DFT results

formula	symmetry	functional	volume [Å3/atom]
SrOs3RhB4	Pc	DFT (r2SCAN)	12.9